1. PtNi7Si8 in Cm, at 7.5 GPa: DFT-PBE longest center-to-vertex distance in the Si coordination polyhedron 2.763 Å, change in cell volume -3.987 %
2. Co2PtNiSi4 in Pm, +2% biaxial strain in the (010) plane: DFT-PBEsol longest center-to-vertex distance in the Si coordination polyhedron 2.688 Å, out-of-plane strain normal to (010) -3.294 %
3. Ta2VSi6 in C222, +1.5% biaxial strain in the (001) plane: DFT-PBE longest center-to-vertex distance in the Si coordination polyhedron 2.907 Å, out-of-plane strain normal to (001) -0.505 %
4. PtNi3Ge2Si2 in Pm, -1% biaxial strain in the (001) plane: DFT-PBE longest center-to-vertex distance in the Si coordination polyhedron 2.764 Å, out-of-plane strain normal to (001) 1.228 %
5. HfTi3Si4 in Pmn21: DFT (LDA) longest center-to-vertex distance in the Si coordination polyhedron 2.872 Å
6. HfTiSi4 in Amm2, +0.75% uniaxial strain along [100]: DFT-PBE longest center-to-vertex distance in the Si coordination polyhedron 2.797 Å, mean strain normal to the load axis -0.212 %
7. HfTi2SiO8 in C2/m, +2% biaxial strain in the (001) plane: DFT-PBE longest center-to-vertex distance in the Si coordination polyhedron 1.925 Å, out-of-plane strain normal to (001) -2.133 %
8. TiPtSi2 in Pmmm: DFT-PBEsol longest center-to-vertex distance in the Si coordination polyhedron 2.831 Å